Calculated properties

Crystal, Space group, System, Theory, Remark, Result
Ag5Cu2, R-3m, "(11-20) surface, 7.0 Å film", r2SCAN meta-GGA, doubtful, density of states within about 0.2 eV of the Fermi level 0.322 states/eV per atom
Al2BiPd9, "P4/mmm, no. 123", "silver incorporated on the palladium sublattice (Ag_Pd) (site 1 of 4), 1 in every 36 substituted", HSE06 hybrid DFT, -, substitution energy 0.75 eV
cubic Laves phase Ir2Yb, -, "neutral nitrogen in an interstitial position (N_i), 24-atom host supercell", r2SCAN meta-GGA, -, density of states within about 0.4 eV of the Fermi level 0.689 states/eV per atom
Ca2InLaS4, "P2/m, no. 10", -, r²SCAN0, -, volume 25.6 Å³/atom
MnAu14Ge, Amm2, -, r2SCAN meta-GGA, -, lattice constant a 9.392 Å; lattice constant b 5.856 Å; lattice constant c 10.17 Å
Al3Fe4Si, "P4/mmm, no. 123", "lead incorporated on the aluminum sublattice (Pb_Al) (14-fold site), 1 in every 12 substituted", DFT (PBEsol), -, density of states within about 0.4 eV of the Fermi level 0.971 states/eV per atom; spin polarisation near the Fermi level -36.11 %; net spin moment of the cell 5.717 μB; largest spin moment on one atom 0.626 μB
S4SbSc8Ta, "Amm2, no. 38", -, DFT (PBEsol), -, density of states within about 0.4 eV of the Fermi level 0.752 states/eV per atom; highest zone-centre vibration of the computed cell 363.9 cm⁻¹
Al2FeMnRh4, "P4/mmm, no. 123", "zinc incorporated on the rhodium sublattice (Zn_Rh), 1 in every 16 substituted", r2SCAN meta-GGA, -, lattice constant a 4.238 Å; lattice constant c 5.995 Å; mean distance from the doped site to its 8 nearest neighbours 2.619 Å; change in volume per atom 0.189 %
Ca2Nb2O7, C2/m, "(110) surface, 5.5 Å film", HSE06 hybrid DFT, -, electron affinity 2.34 eV
ZrTaIr6, P4/mmm, "neutral Zr-on-Ir antisite (site 1 of 2), 32-atom cell", HISS, -, density of states within about 0.4 eV of the Fermi level 0.285 states/eV per atom
Co2O7V2, "C2/m, no. 12", "(010) slab, 8.5-Å-thick slab", r2SCAN meta-GGA, doubtful: the cell isn't fully relaxed, surface energy 0.64 J/m2
Fe3GeTe2, P63/mmc, "neutral Fe vacancy (10-fold site), 36-atom cell", rVV10, -, density of states within about 0.4 eV of the Fermi level 0.825 states/eV per atom; spin polarisation near the Fermi level -18.04 %; net spin moment of the cell 33.69 μB; largest spin moment on one atom 2.594 μB